## Al₃InP₄(010) surface (No. 8), 3.9 Å film
DFT (LDA) results
remark: doubtful: it includes the strain energy of another functional's geometry
surface energy: 0.79 J/m²

## SnPt₃(0001) surface (No. 194), 9.2 Å film
hybrid DFT (HSE06) results
work function: 5.27 eV

## BaLaMn2S5 (P4/mmm), P substituting for S (site 2 of 2), 1 in 20
DFT (r2SCAN) results
remark: not the ground state
lattice constant c: 9.185 Å
mean distance from the doped site to its 2 nearest neighbours: 2.347 Å
change in volume per atom: 0.005 %

## selenium(IV) oxide (No. 26), Bi on the Se site (site 2 of 2), 1 in 8
DFT (LDA) results
net spin moment of the cell: 1 μB
largest spin moment on one atom: 0.343 μB

## LuYSb₂O₈ (No. 5)
DFT (r2SCAN) results
mean electron mass: 0.39 electron masses

## Ga₆Co₅Fe(001) surface (No. 71), 6.0 Å film
hybrid DFT (HSE06) results
remark: doubtful
spin polarisation near the Fermi level: 39.04 %

## Pd₂ZrSi₂(010) surface (No. 36), 16.8 Å film
DFT (r2SCAN) results
work function: 4.36 eV

## potassium plumbite (No. 2), F on the O site (site 1 of 4), 1 in 16
AK13 results
net spin moment of the cell: 1 μB

## CuNiCaSi₂ (No. 119), neutral Ca monovacancy, 25-atom cell
MS-B86bl results
density of states within about 0.4 eV of the Fermi level: 0.490 states/eV per atom

## MnCu₄Se₄(001) surface (No. 121), 11.1 Å film
DFT (r2SCAN) results
mean distance to the nearest neighbour: 2.371 Å
distance between the film's outermost nuclei: 10.57 Å
shortest distance between two atoms: 2.276 Å

## ScYN₂ (No. 47)
HSEsol results
remark: doubtful
mean electron mass: 0.23 electron masses

## SnCu₂S₂Se(110) surface (No. 36), 17.3 Å film
PET-OMat-S (machine-learned potential) results
surface energy: 0.37 J/m²

## Y3RhGa3Si2 (P31m), neutral Ga-on-Y antisite, 27-atom cell
DFT-PBEsol results
density of states within about 0.4 eV of the Fermi level: 0.341 states/eV per atom

## ilmenite cadmium metastannate (No. 148), Cu on the Cd site, 1 in 8
DFT-PBEsol results
net spin moment of the cell: 0.999 μB
largest spin moment on one atom: 0.608 μB

## HfNAt (Pmmn)
HSE06+D3 results
computed smallest direct gap: 1.934 eV
hole mass (harmonic mean over directions): 0.292 m_e

## HfMg₂O₄(100) surface (No. 12), 21.1 Å film
r2SCAN+rVV10 results
electron affinity: 2.16 eV

## MnMgF₄(001) surface (No. 15), 3.6 Å film
vdW-DF2 results
net moment: 0.83 μB per atom

## Ag₂GeSSe₂ (No. 36), Sb on the Ge site, 1 in 6
DFT (r2SCAN) results
lattice constant a: 12.22 Å
lattice constant b: 7.145 Å
lattice constant c: 6.783 Å
mean distance from the doped site to its 4 nearest neighbours: 2.640 Å
change in volume per atom: 0.996 %

## copper germanium selenide (No. 36)
hybrid DFT (HSE06) results
computed widest gap near the Fermi level: 0.774 eV
computed gap between filled and empty levels: 0.774 eV
observed: Cu2GeSe3 (Imm2): band gap 0.78 eV (direct)

## YRu2CP (C2/c), La substituting for Y, 1 in 6
AM05 results
density of states within about 0.4 eV of the Fermi level: 0.375 states/eV per atom

## cobalt metaborate (No. 15), Ga on the Co site, 12.5% Ga
hybrid DFT (HSE06) results
remark: not the ground state
computed gap between filled and empty levels: 0.884 eV
net spin moment of the cell: 20 μB
largest spin moment on one atom: 2.723 μB

## nickel perrhenate (No. 164)
rVV10 results
net moment: 0.18 μB per atom

## Hf6MoAl (I4/mmm), (100) surface, 9.0 Å film
HSEsol results
remark: doubtful: it includes the strain energy of another functional's geometry
surface energy: 1.97 J/m²

## Sn2AsTe (P-3m1)
DFT (r2SCAN) results
lattice constant a: 4.223 Å
lattice constant c: 21.45 Å

## NiPtWMn (No. 47)
PBEsol+DMFT results
computed band gap: 0.00 eV

## PtTiSi (No. 62), Mn on the Pt site, 1 in 8
DFT-PBEsol results
remark: doubtful: the moment doesn't fit the electron count, so bands are partly filled on this k-mesh
net spin moment of the cell: 1.441 μB
largest spin moment on one atom: 1.259 μB

## Ta₂TiGe₆(001) surface (No. 21), 6.7 Å film
DFT-PBEsol results
work function: 4.37 eV

## Ni₂La₂AsP(112̄0) surface (No. 187), 4.1 Å film
PET-OMat-S (machine-learned potential) results
surface energy: 1.15 J/m²

## Bi₂AuF₁₂ (No. 2)
rVV10 results
remark: without LO-TO splitting
top optical phonon: 576 cm⁻¹

## ZnSn₄MgO₆ (No. 8), sheet, 1 layer
r2SCAN+D3(BJ) results
remark: doubtful
electron affinity: 2.59 eV

## TaWMo2Se8 (Cm), neutral Se vacancy (site 8 of 8), 24-atom cell, from the pure elements
hybrid DFT (HSE06) results
remark: doubtful: it includes the strain energy of another functional's geometry
defect formation energy: 2.77 eV

## Co₃Ta(101̄0) surface (No. 194), 8.8 Å film
hybrid DFT (HSE06) results
density of states within about 0.2 eV of the Fermi level: 0.344 states/eV per atom
spin polarisation near the Fermi level: -26.88 %
largest spin moment on one atom: 1.903 μB